## InAl4N3As2 [I-4m2]
hybrid DFT (HSE06) results
volume per atom: 15 A^3/atom

## Y3Co2Ga [P4/mmm], same cell size and shape as Sc3Co2Ga
DFT (PBEsol) results
remark: without LO-TO splitting
highest Γ-point phonon frequency: 249 cm^-1

## TaNi5 [Cmmm]
DFT (PBEsol) results
remark: without LO-TO splitting
highest Γ-point phonon frequency: 277 cm^-1

## AgCu5 [P4/mmm]
SCAN+rVV10 results
volume per atom: 12 A^3/atom

## Pb2Ti3O8 [C2/m], +1.5% biaxial strain in the (010) plane, other dimensions held
DFT-LDA results
elastic strain energy: 3.864 meV atom⁻¹
mean in-plane stress σ_∥ (positive = tensile): 2.977 GPa

## KNaS [P4/nmm]
revPBE0 results
bulk modulus B_0: 22 GPa

## SrMg2Ti2O7 [Imm2], -2% strain applied along the [100] axis
DFT (r2SCAN) results
distance from magnesium to the furthest atom in its first coordination sphere: 2.260 Å
average transverse strain: 0.839 %

## YZrIr2Al [I-4m2], +1.2% strain applied along the [001] axis
vdW-DF-cx results
N(E) within ~0.2 eV of E_F: 0.716 states/eV per atom
elastic strain energy: 1.295 meV atom⁻¹
uniaxial stress σ (positive in tension): 1.689 GPa

## Mg3Pt3Ge [R-3m]
hybrid DFT (HSE06) results
remark: without LO-TO splitting
highest Γ-point phonon frequency: 349 cm^-1

## Zn2SnO4 [Pbam]
DD-RSH-CAM results
calculated min. direct gap: 4.489 eV

## Ti8Fe2ZnCd [I4/mmm], +1.5% uniaxial strain along [001], other dimensions held
HISS results
calculated band gap: 0.0 eV

## Cu6MgAl [Fm-3m], same cell size and shape as Pt6MgAl
r2SCAN+D3(BJ)-ATM+SOC results
N(E) within ~0.2 eV of E_F: 0.327 states/eV per atom

## WMoCSi [Pmm2]
DFT (r2SCAN) results
formation energy from the elements: 0.0 eV/atom

## MgPt6Cu [Fm-3m]
DFT (r2SCAN) results
volume per atom: 15 A^3/atom

## Nb2MoRu9 [P-3m1]
DFT (PBEsol) results
volume per atom: 14 A^3/atom

## NbTiMo4 [Cmmm]
SevenNet-l3i5 (machine-learned potential) results
lowest Γ-point phonon frequency excluding acoustic modes (imaginary reported as negative): 125.1 cm^-1

## Cs2SN2 [R-3m]
DD-RSH-CAM results
calculated min. direct gap: 3.050 eV

## HgGa4As4Te [R3m]
DFT (r2SCAN) results
density: 6.051 g/cm3
mean nearest-neighbour distance: 2.491 Å
lattice parameter a: 4.085 Å
lattice parameter c: 51.65 Å
⟨d⟩ from the As site to its 4 NNs: 2.484 Å

## CoPt2Pd [P4/mmm]
PET-OMat-S (machine-learned potential) results
volume per atom: 14 A^3/atom

## α-SrSiO3 [C2/c], -0.8% (100) biaxial strain
HSE06+BSE results
index of refraction at 589 nm (excitons included): 1.696
observed: unstrained SrSiO3 (C2/c): refractive index = 1.599 (at 589 nm, in the basal plane)

## InGaTe [P3m1], +2% strain applied along the [0001] axis
vdW-DF3-opt2 results
N(E) within ~0.2 eV of E_F: 0.288 states/eV per atom
average v_F: 7.630 10⁵ m/s

## InAl3BN5 [R3m]
DFT (r2SCAN) results
formation energy from the elements: -0.9 eV/atom

## Zn4S2SeTe [I-4]
DFT-LDA results
lowest Γ-point phonon frequency excluding acoustic modes (imaginary reported as negative): 73.54 cm^-1

## Rb2V2Br3Cl3 [Pm]
DFT (PBEsol) results
remark: not the ground state; doubtful: two programs disagree under PBEsol
maximum local spin moment: 2.513 μB
ΔE_mix vs. P63/mmc RbVBr3 and P63/mmc RbVCl3: 14.40 meV atom⁻¹

## Ru2CuAl3 [Cmmm]
DFT (r2SCAN) results
N(E) within ~0.2 eV of E_F: 0.298 states/eV per atom

## Cd2MnCl6 [P-31m]
r2SCAN+rVV10 results
conduction-band effective mass: 0.49 m0

## A15 V3Ga [Pm-3n], -1.5% biaxial strain in the (001) plane
hybrid DFT (HSE06) results
lowest Γ-point phonon frequency excluding acoustic modes (imaginary reported as negative): 54.57 cm^-1

## LaLuCu2O2Te2 [P4mm]
DSH+SOC results
calculated min. direct gap: 2.246 eV

## Co6Zn3Si2Ge [Cmmm], -1% (001) biaxial strain
DFT (PBEsol) results
N(E) within ~0.4 eV of E_F: 0.530 states/eV per atom
elastic strain energy: 0.798 meV atom⁻¹
mean in-plane stress σ_∥ (positive = tensile): -1.381 GPa

## NiSi2 [Fm-3m], +2.25% (110) biaxial strain
DFT (r2SCAN) results
N(E) within ~0.2 eV of E_F: 0.283 states/eV per atom
average v_F: 6.525 10⁵ m/s
elastic strain energy: 11.45 meV atom⁻¹
mean in-plane stress σ_∥ (positive = tensile): 5.890 GPa

## Mg2LuNbO6 [R3]
DFT (PBEsol) results
calculated min. direct gap: 3.813 eV

## Sr5MgSe4S2 [C2/m]
MVS results
remark: doubtful
conduction-band effective mass: 0.41 m0